r2SCAN+rVV10 shifted to the HSE06 gap gives AgCu2Cl6 in P-1 a RI at 589 nm of 2.76. HSE06+SOC predicts that holes in CuHg2GaTe4 in I-42m has a 900 K Seebeck coefficient when doped to 1e+18 carriers per cubic centimeter of -45 μV/K, a 900 K Seebeck coefficient when doped to 1e+19 carriers per cubic centimeter of 345 μV/K, a 900 K Seebeck coefficient when doped to 1e+20 carriers per cubic centimeter of 205 μV/K and a 900 K Seebeck coefficient when doped to 1e+21 carriers per cubic centimeter of 75 μV/K. HSE06 gives a Zn-for-Si substitution in a-SiO2 (average over sites) (remark: this method failed its lab check; a learned potential made the glass; HSE06 spreads holes too much in silica) an acceptor level (0/-1) above Ev of 3.24 eV and an acceptor level (0/-1) below Ec of 4.25 eV. r2SCAN with HSE06 band edges predicts that a N-for-O substitution in Y4Si2O7S3 in I41/amd (site 8e, (x, y, z) = (0, 0.25, 0.15), μ limit with the lowest defect E_form) has a ΔHf (EF = E_VBM + Eg/2) of 0.55 eV. r2SCAN+rVV10 shifted to the HSE06 gap predicts that Ba3Sr3As2P4 in P-62m has a direct optical absorption coefficient α at λ = 589 nm of 13 per μm. r²SCAN predicts that the Mössbauer hyperfine parameters of 189Os in La3Os in Pnma has an electric quadrupole interaction parameter eQV_zz for osmium of 20.08 mm/s, a Vzz at the Os nucleus of 28.2 ×10²¹ V/m² and an asymmetry parameter η of the Os EFG tensor of 0.23. r2SCAN+rVV10 gives Cs2NaAuBr6 in I4/mmm a Vzz at the Au nucleus of -15.4 ×10²¹ V/m², an asymmetry parameter η of the Au EFG tensor of 0.00, an Au NQCC (absolute value) of 204 MHz and a maximum gold nuclear quadrupole resonance (NQR) frequency of 102 MHz. r²SCAN gives ErAu2 in I4/mmm a Vzz at the Au nucleus of -12.6 ×10²¹ V/m², an asymmetry parameter η of the Au EFG tensor of 0.00, an Au NQCC (absolute value) of 167 MHz and a maximum gold nuclear quadrupole resonance (NQR) frequency of 83.4 MHz.